Within DD-PBE0, amorphous gallium zinc oxide (Ga:Zn = 5:1 in atomic ratio) with interstitial oxygen (at a site where it rests at charge 0 as a peroxide ion, with O bonded to Ga at 1.84 Å, and O bonded to Ga at 1.87 Å, Ga at 1.93 Å, Fermi level at the conduction band minimum, against ½O2) (remark: a learned potential made the glass; not checked against measurements, and a related check on crystals missed; one site in one model) is found to have an E_form, charge state 0 of 1.35 eV and an E_form, charge state -2 of -3.06 eV.

Within HSE06, the F_O defect in amorphous InGaZnO4 with a low mass density of 5.24 g cm⁻³ (on a threefold O site with Ga (1.86, 1.88 Å) and Zn (2.04 Å) neighbors in the defect-free host, Fermi energy at the conduction band edge, with respect to ½F2 and ½O2) (remark: a learned potential made the glass; not checked against measurements; one site in one model) is found to have an E_form, charge state +1 of -0.80 eV and an E_form, charge state -1 of 0.56 eV.

CCO on Rh(111) with 7.9 preadsorbed O atoms per nm² (slab area 1.01 × 10⁻¹⁴ cm² per cell) was studied in rev-vdW-DF2 (remark: this method missed its lab check on clean surfaces; the layer rearranges into a higher form than its reference, and a lower one may exist; the search may have missed a lower arrangement of the layer), where its reaction energy to form it from the gases CH4, H2O and H2 equals 3.90 eV and its change in adsorption energy relative to the clean surface (positive = weaker binding) equals 1.11 eV.

atomic P adsorbed on Al/Ir-terminated IrAl(110) was studied in rev-vdW-DF2 (remark: this method missed its lab check), where its formation energy ΔEf with respect to gaseous PH3 and H2 equals -1.35 eV.

near-interface oxygen vacancy in a-HfO2/a-In3GaZn2O8 (with the Fermi level at the a-In3GaZn2O8 VBM and O2 molecules as reference state, 0.1 Å into a-HfO2 from interface 2, bonds to 2 hafnium and 1 zinc) was studied in HSE06 (remark: one site in one model; a nearby site is lower; a lower state of another sort isn't counted; a lower structure may be missing; not checked against measurements), where its E_form(q = +2) equals -2.34 eV.

Within r²SCAN+rVV10//rev-vdW-DF2, the CH2C(O)CHC(CH2)O adsorbate on Mo(321) (remark: the same calculation in rev-vdW-DF2 missed its lab check) is found to have a reaction energy to form it from the gases CH4, H2O and H2 of 2.80 eV.

Mo(HI)(NH) adsorbed on the Mo/N-terminated (001) surface of β-Mo2N was studied in RPBE//rev-vdW-DF2 (remark: the same calculation in rev-vdW-DF2 missed its lab check), where its E_form using solid Mo and HI, NH3 and H2 gases as references equals 1.15 eV.

Within rev-vdW-DF2, Ru(chd) adsorbed on Ru(0001) precovered with 1.9 C6H6 per nm² (1.59 nm² cell, chd: 1,3-cyclohexadiene) (remark: this method missed its lab check on clean surfaces) is found to have an energy of formation from Ru(s), CH4(g) and H2(g) of 5.96 eV.

Within RPBE//rev-vdW-DF2, TiCl on Si-terminated C54-TiSi2(111) (remark: the same calculation in rev-vdW-DF2 missed its lab check) is found to have an energy of formation from Ti(s), HCl(g) and H2(g) of -2.18 eV.

an O vacancy near the interface of amorphous Al2O3 on amorphous In3GaZn2O8 (1.2 Å into the amorphous Al2O3 from interface 1, at a site bonded to 3 Al, Fermi level at the VBM of amorphous In3GaZn2O8, against O2 molecules) was studied in r2SCAN (remark: one site in one model; not converged with the cell's size; a lower structure may be missing; not checked against measurements), where its E_form(q = +2) equals 0.34 eV.

Within HSE06 (relaxed in HSE06), F on O's site in amorphous In-Ga-Zn oxide (In:Ga:Zn = 1:1:2) (at an O site originally bonded to Zn at 1.98 Å, In at 2.11 Å, Zn at 2.13 Å, In at 2.21 Å, Fermi level at the conduction band minimum, against ½F2 and ½O2) (remark: a learned potential made the glass; not checked against measurements; one site in one model) is found to have an E_form, charge state +1 of -0.62 eV and an E_form, charge state -1 of 1.40 eV.

Within HSE06 (relaxed in HSE06), one added water molecule (whole or as two hydroxyls) in amorphous Ga-Zn oxide (Ga:Zn = 1:1) (at a site beside a void where it rests at charge 0 as two hydroxyls, with O bonded to Ga at 1.85 Å, Zn at 1.99 Å, Zn at 2.49 Å, and O bonded to Ga at 1.98 Å, Zn at 2.01 Å, Zn at 2.09 Å, Fermi level at the conduction band minimum, against water vapour) (remark: a learned potential made the glass; not checked against measurements, and a related check on crystals missed; without dispersion; one site in one model; includes a lasting rearrangement of the glass) is found to have an E_form, charge state 0 of -0.77 eV.